Simulation summary

Task: estimate the transition-state theory on ωB97M-V//r²SCAN+rVV10 result for the reaction SiCl2(g) + Cl* → SiCl3* (insertion in a surface bond) at a surface Si atom on Cl-covered Si(001)-2×1, with one C atom just under the site (2.36 nm² cell) (remark: not checked against measurements).
Answer: log10 of the rate constant of crossing the barrier in s⁻¹ (from the adsorbed state, 800 °C) 9.3 and log10 of the rate constant of crossing the barrier in s⁻¹ (from the adsorbed state, 1000 °C) 9.7

Task: estimate the transition-state theory on HSE06-D3(BJ)//r²SCAN+rVV10 result for the reaction As (second layer) + Ge (top layer) → As (top layer) + Ge (second layer) (direct exchange between the top two layers; the two bonded atoms swap places directly, with no adatom or vacancy to help) on clean Si(001)-2×1 terminated by a monolayer of Ge (cell cross-section 2.36 nm² parallel to the surface) (remark: not checked against measurements; its electronic state is in doubt).
Answer: log10 of the rate constant of crossing the barrier in s⁻¹ (400 °C) 0.7, log10 of the rate constant of crossing the barrier in s⁻¹ (600 °C) 3.6, log10 of the rate constant of crossing the barrier in s⁻¹ (800 °C) 5.4 and log10 of the rate constant of crossing the barrier in s⁻¹ (1000 °C) 6.6

Task: estimate the transition-state theory on rev-vdW-DF2//r²SCAN+rVV10 result for the reaction SiH2Cl2(g) → SiH2Cl* + Cl* (dissociative adsorption) at the two atoms of one dimer (bare Si and bare Si) on otherwise H-covered Si(001)-2×1, with one Ge atom in the nearest like top site that isn't bonded to the site (2.36 nm² cell) (remark: r2SCAN+rVV10 missed its lab check on barriers).
Answer: log10 of the rate constant of crossing the barrier in s⁻¹ (from the adsorbed state, 800 °C) 11.5 and log10 of the rate constant of crossing the barrier in s⁻¹ (from the adsorbed state, 1000 °C) 11.6

Task: estimate the transition-state theory on r²SCAN+rVV10 result for the reaction TiCl4 → TiCl3* + Cl* (dissociative adsorption) on Ru(0001)-(2×2)-O surface (0.25 ML, hcp sites) (cell cross-section 1.01 nm² parallel to the surface) (remark: this method missed its lab check on barriers; the saddle may be that of another motion).
Answer: log10 of the rate constant of crossing the barrier in s⁻¹ (from the adsorbed state, 100 °C) 8.5, log10 of the rate constant of crossing the barrier in s⁻¹ (from the adsorbed state, 200 °C) 9.3, log10 of the rate constant of crossing the barrier in s⁻¹ (from the adsorbed state, 300 °C) 9.9 and log10 of the rate constant of crossing the barrier in s⁻¹ (from the adsorbed state, 400 °C) 10.3

Task: estimate the transition-state theory on RPBE//r²SCAN+rVV10 result for the reaction O-H* + AlMe2(OiPr) → O-AlMe(OiPr)* + CH4 (first ligand exchange) on hydroxylated monoclinic ZrO2(001) with 7.5 bridging OH/nm² (cell cross-section 1.07 nm² parallel to the surface) (remark: r2SCAN+rVV10 missed its lab check on barriers).
Answer: log10 of the rate constant of crossing the barrier in s⁻¹ (from the adsorbed state, 100 °C) 5.7, log10 of the rate constant of crossing the barrier in s⁻¹ (from the adsorbed state, 200 °C) 7.2, log10 of the rate constant of crossing the barrier in s⁻¹ (from the adsorbed state, 300 °C) 8.2 and log10 of the rate constant of crossing the barrier in s⁻¹ (from the adsorbed state, 400 °C) 8.8

Task: estimate the transition-state theory on r²SCAN+rVV10 result for the etch step (*Si)2(*SiH)Si(OH) + HF(g) + H2O(g) → (*Si)(*SiH)SiF(OH) + *SiH + H2O(g) (HF breaking the Si-Si back bond, with H2O as the proton's relay) on Si(100)-(2×1):H,OH in which every dimer carries one OH and one H and every OH sits on the same side of the row (simulation cell with a 1.18 nm² cross-section parallel to the surface) (remark: this method missed its lab check on barriers; a higher saddle may lie on the way).
Answer: log10 of the rate constant of crossing the barrier in s⁻¹ (from the adsorbed state, 25 °C) -18.2, log10 of the rate constant of crossing the barrier in s⁻¹ (from the adsorbed state, 250 °C) -5.1 and log10 of the rate constant of crossing the barrier in s⁻¹ (from the adsorbed state, 600 °C) 1.9

Task: estimate the transition-state theory on r²SCAN+rVV10 result for the reaction O-AlEt2* + H2O + H2O → O-AlEt(OH)* + C2H6 + H2O (co-reactant's ligand exchange; following O-H* + AlEt3 → O-AlEt2* + C2H6; the grafted Al is bonded to one O and one OH of the surface) on SiO2(101) surface (α-cristobalite) bearing 4.9 OH/nm² as single silanols (cell cross-section 1.63 nm² parallel to the surface) (remark: this method missed its lab check on barriers).
Answer: log10 of the rate constant of crossing the barrier in s⁻¹ (from the adsorbed state, 100 °C) 4.2, log10 of the rate constant of crossing the barrier in s⁻¹ (from the adsorbed state, 200 °C) 5.8, log10 of the rate constant of crossing the barrier in s⁻¹ (from the adsorbed state, 300 °C) 6.9 and log10 of the rate constant of crossing the barrier in s⁻¹ (from the adsorbed state, 400 °C) 7.6

Q: What does transition-state theory on rev-vdW-DF2//r²SCAN+rVV10 give for the reaction O-H* + O-InMe2* → (O)2InMe* + CH4 (later ligand exchange; following O-H* + InMe3 → O-InMe2* + CH4; the grafted In is bonded to one O and one OH of the surface) on hydroxylated rutile SnO2(110) with 4.7 terminal and 4.7 bridging OH groups per nm² (cell cross-section 1.29 nm² parallel to the surface) (remark: r2SCAN+rVV10 missed its lab check on barriers; sensitive to the slab's thickness)?
A: The log10 of the rate constant of crossing the barrier in s⁻¹ (100 °C) is -0.1, the log10 of the rate constant of crossing the barrier in s⁻¹ (200 °C) is 2.7, the log10 of the rate constant of crossing the barrier in s⁻¹ (300 °C) is 4.6 and the log10 of the rate constant of crossing the barrier in s⁻¹ (400 °C) is 5.9.

Task: estimate the transition-state theory on HSE06-D3(BJ)//r²SCAN+rVV10 result for the ligand transfer O* + SOCl2 → O-SOCl* + Cl*, which hands Cl to a top Ga atom (originally bonded to 3 O) on bare β-Ga2O3(010) (1.37 nm² cell) (remark: not checked against measurements; a barrierless path may exist; the surface is metastable, as it has a lower form).
Answer: log10 of the rate constant of crossing the barrier in s⁻¹ (from the adsorbed state, 150 °C) 11.8, log10 of the rate constant of crossing the barrier in s⁻¹ (from the adsorbed state, 250 °C) 11.9 and log10 of the rate constant of crossing the barrier in s⁻¹ (from the adsorbed state, 350 °C) 12.0

Q: What does transition-state theory on HSE06-D3(BJ)//r²SCAN+rVV10 give for the reaction N-AlCl2* + NH3 → N-AlCl(NH2)* + HCl (co-reactant's ligand exchange; following N-H* + AlCl3 → N-AlCl2* + HCl; the grafted Al is bonded to one N and two NH2 of the surface) on NH2- and H-covered AlN(10-10), each outermost Al bearing one NH2 and each outermost N one H (cell cross-section 0.93 nm² parallel to the surface) (remark: r2SCAN+rVV10 missed its lab check on barriers; a higher saddle may lie on the way; the products lie above the transition state)?
A: The log10 of the rate constant of crossing the barrier in s⁻¹ (from the adsorbed state, 300 °C) is 3.7 and the log10 of the rate constant of crossing the barrier in s⁻¹ (from the adsorbed state, 400 °C) is 4.9.

Task: estimate the transition-state theory on r²SCAN+rVV10 result for the reaction HfCl4 → HfCl3* + Cl* (dissociative adsorption) on bare Al(111) surface (cell cross-section 1.10 nm² parallel to the surface) (remark: this method missed its lab check on barriers).
Answer: log10 of the rate constant of crossing the barrier in s⁻¹ (from the adsorbed state, 100 °C) 7.8, log10 of the rate constant of crossing the barrier in s⁻¹ (from the adsorbed state, 200 °C) 8.9, log10 of the rate constant of crossing the barrier in s⁻¹ (from the adsorbed state, 300 °C) 9.6 and log10 of the rate constant of crossing the barrier in s⁻¹ (from the adsorbed state, 400 °C) 10.1

Q: What does transition-state theory on r²SCAN+rVV10 give for the reaction Sn (second layer) + Ge (top layer) → Sn (top layer) + Ge (second layer) (direct exchange between the top two layers; the two bonded atoms swap places directly, with no adatom or vacancy to help) on clean Si(001)-2×1 terminated by a monolayer of Ge (cell cross-section 2.36 nm² parallel to the surface) (remark: not checked against measurements; a bare dimer is flat rather than buckled in some state)?
A: The log10 of the rate constant of crossing the barrier in s⁻¹ (400 °C) is 4.4, the log10 of the rate constant of crossing the barrier in s⁻¹ (600 °C) is 6.4, the log10 of the rate constant of crossing the barrier in s⁻¹ (800 °C) is 7.7 and the log10 of the rate constant of crossing the barrier in s⁻¹ (1000 °C) is 8.6.

Q: What does transition-state theory on rev-vdW-DF2//r²SCAN+rVV10 give for the etch step (*N)SiF3 + H2O(g) + H2O(g) → *NH + H2O(g) + SiF3(OH)(g) (H2O breaking the last Si-N back bond, with a second H2O as the proton's relay; once the site has reacted with 2 HF; the site also has a dative bond) on β-Si3N4(0001) with a NH2 coverage of 6.0 nm⁻² and a NH coverage of 6.0 nm⁻² (simulation cell with a 1.50 nm² cross-section parallel to the surface) (remark: r2SCAN+rVV10 missed its lab check on barriers; a higher saddle may lie on the way; other bonds change too; the reference surface relaxed to a lower form)?
A: The log10 of the rate constant of crossing the barrier in s⁻¹ (from the adsorbed state, 25 °C) is -3.8, the log10 of the rate constant of crossing the barrier in s⁻¹ (from the adsorbed state, 250 °C) is 2.1 and the log10 of the rate constant of crossing the barrier in s⁻¹ (from the adsorbed state, 600 °C) is 5.2.

Q: What does transition-state theory on rev-vdW-DF2//r²SCAN+rVV10 give for the reaction Si2H6(g) → Si2H5* + H* (dissociative adsorption) at the two atoms of one dimer (bare Si and bare Si) on clean Si(001)-2×1, with one Sn atom in the nearest like top site that isn't bonded to the site (2.36 nm² cell) (remark: r2SCAN+rVV10 missed its lab check on barriers)?
A: The log10 of the rate constant of crossing the barrier in s⁻¹ (from the adsorbed state, 800 °C) is 10.2 and the log10 of the rate constant of crossing the barrier in s⁻¹ (from the adsorbed state, 1000 °C) is 10.4.

Task: estimate the transition-state theory on rev-vdW-DF2//r²SCAN+rVV10 result for the reaction SiH3* + H* → SiH2* + H2(g) (elimination from an adsorbed fragment; the group's H leaves with the other site's H) at two bonded surface atoms (Ge-SiH3 and Ge-H) on otherwise hydrogen-terminated Ge(110) surface (cell cross-section 1.36 nm² parallel to the surface) (remark: not checked against measurements).
Answer: log10 of the rate constant of crossing the barrier in s⁻¹ (300 °C) -3.1, log10 of the rate constant of crossing the barrier in s⁻¹ (400 °C) -0.7 and log10 of the rate constant of crossing the barrier in s⁻¹ (500 °C) 1.0

Q: What does transition-state theory on rev-vdW-DF2//r²SCAN+rVV10 give for the reaction H* + H* → H2(g) (recombinative desorption) at the two atoms of one dimer (Ge-H and Ge-H) on fully strained Si0.75Ge0.25(001)-(2×1) on the Si lattice, H-covered, in-plane strain −1.0% (cell cross-section 2.36 nm² parallel to the surface) (remark: r2SCAN+rVV10 missed its lab check on barriers; one random arrangement of the alloy)?
A: The log10 of the rate constant of crossing the barrier in s⁻¹ (400 °C) is -0.9, the log10 of the rate constant of crossing the barrier in s⁻¹ (600 °C) is 2.5, the log10 of the rate constant of crossing the barrier in s⁻¹ (800 °C) is 4.6 and the log10 of the rate constant of crossing the barrier in s⁻¹ (1000 °C) is 6.0.

Q: What does transition-state theory on HSE06-D3(BJ)//r²SCAN+rVV10 give for the reaction NH3(g) → NH2* + H* (dissociative adsorption; NH2 goes to the Ga atom and H to the N atom) at two bonded surface atoms (bare Ga and bare N) on adsorbate-free GaN(10-10) with one Al incorporated in the top layer at the closest like site not bonded to the reaction center (cell cross-section 1.32 nm² parallel to the surface) (remark: r2SCAN+rVV10 missed its lab check on barriers; a higher saddle may lie on the way; the adsorbed state is at another site)?
A: The log10 of the rate constant of crossing the barrier in s⁻¹ (from the adsorbed state, 700 °C) is 7.7, the log10 of the rate constant of crossing the barrier in s⁻¹ (from the adsorbed state, 900 °C) is 8.7 and the log10 of the rate constant of crossing the barrier in s⁻¹ (from the adsorbed state, 1100 °C) is 9.4.

Q: What does transition-state theory on HSE06-D3(BJ)//r²SCAN+rVV10 give for the reaction Al (second layer) + Si (top layer) → Al (top layer) + Si (second layer) (direct exchange between the top two layers; the two bonded atoms swap places directly, with no adatom or vacancy to help) on bare Si(001)-(2×1) surface, biaxial strain −3.0% (cell cross-section 2.22 nm² parallel to the surface) (remark: not checked against measurements; its electronic state is in doubt; the reference surface relaxed to a lower form)?
A: The log10 of the rate constant of crossing the barrier in s⁻¹ (400 °C) is 4.6, the log10 of the rate constant of crossing the barrier in s⁻¹ (600 °C) is 6.7, the log10 of the rate constant of crossing the barrier in s⁻¹ (800 °C) is 8.0 and the log10 of the rate constant of crossing the barrier in s⁻¹ (1000 °C) is 8.9.

Task: estimate the transition-state theory on rev-vdW-DF2//r²SCAN+rVV10 result for the reaction O-H* + Sn(NMe2)4 → O-Sn(NMe2)3* + HNMe2 (first ligand exchange) on hydroxylated ZnO (wurtzite) (0001), 5.6 bridging OH/nm^2 (cell cross-section 1.08 nm² parallel to the surface) (remark: r2SCAN+rVV10 missed its lab check on barriers; the polar slab has an unscreened field; the products lie above the transition state).
Answer: log10 of the rate constant of crossing the barrier in s⁻¹ (from the adsorbed state, 100 °C) 11.7 and log10 of the rate constant of crossing the barrier in s⁻¹ (from the adsorbed state, 200 °C) 12.0

Q: What does transition-state theory on r²SCAN+rVV10 give for the reaction H* + H* → H2(g) (recombinative desorption) at the two atoms of one dimer (Ga-H and As-H) on otherwise clean GaAs(001)-c(4×4)α (dimer at the centre of its block, simulation cell of 1.28 nm²) (remark: this method missed its lab check on barriers; the surface rearranged as it relaxed)?
A: The log10 of the rate constant of crossing the barrier in s⁻¹ (400 °C) is 3.8, the log10 of the rate constant of crossing the barrier in s⁻¹ (550 °C) is 5.5 and the log10 of the rate constant of crossing the barrier in s⁻¹ (700 °C) is 6.7.

Task: estimate the transition-state theory on RPBE//r²SCAN+rVV10 result for the ligand transfer F* + AlCl(CH3)2 → Cl* + AlF(CH3)2, which hands Cl to a top Al atom (originally bonded to 2 O and 2 F) on fluorinated α-Al2O3 (0001) surface with an F coverage of 10.2 nm⁻² (simulation cell with a 1.37 nm² cross-section parallel to the surface) (remark: r2SCAN+rVV10 missed its lab check on barriers; a higher saddle may lie on the way; a lower path may exist; the products lie above the transition state; the starting site has a lower form).
Answer: log10 of the rate constant of crossing the barrier in s⁻¹ (from the adsorbed state, 150 °C) 9.6, log10 of the rate constant of crossing the barrier in s⁻¹ (from the adsorbed state, 250 °C) 10.1 and log10 of the rate constant of crossing the barrier in s⁻¹ (from the adsorbed state, 350 °C) 10.5

Task: estimate the transition-state theory on rev-vdW-DF2//r²SCAN+rVV10 result for the etch step *ReF2 + *F → ReF3(g) (the Re is an adatom, and takes F from the terrace) on Re(0001) with 3.8 F/nm² on the terrace (simulation cell with a 1.05 nm² cross-section parallel to the surface) (remark: not checked against measurements; the products lie above the transition state).
Answer: log10 of the rate constant of crossing the barrier in s⁻¹ (25 °C) 3.3, log10 of the rate constant of crossing the barrier in s⁻¹ (250 °C) 7.4 and log10 of the rate constant of crossing the barrier in s⁻¹ (600 °C) 9.6

Task: estimate the transition-state theory on rev-vdW-DF2//r²SCAN+rVV10 result for the etch step *NbF2 + *F → NbF3(g) (the Nb is an adatom, and takes F from the terrace) on Nb(110) with 7.3 F/nm² on the terrace (simulation cell with a 1.23 nm² cross-section parallel to the surface) (remark: not checked against measurements; the products lie above the transition state).
Answer: log10 of the rate constant of crossing the barrier in s⁻¹ (25 °C) 1.8, log10 of the rate constant of crossing the barrier in s⁻¹ (250 °C) 6.6 and log10 of the rate constant of crossing the barrier in s⁻¹ (600 °C) 9.2

Task: estimate the transition-state theory on r²SCAN+rVV10 result for the reaction H* + H* → H2(g) (recombinative desorption) at two neighbouring top atoms (Ga-H and Ga-H) on H-covered GaN(0001), strained by −3.0% in its plane (three out of four top-layer atoms carry H, 0.99 nm² simulation cell) (remark: this method missed its lab check on barriers).
Answer: log10 of the rate constant of crossing the barrier in s⁻¹ (700 °C) 1.0, log10 of the rate constant of crossing the barrier in s⁻¹ (900 °C) 3.3 and log10 of the rate constant of crossing the barrier in s⁻¹ (1100 °C) 5.0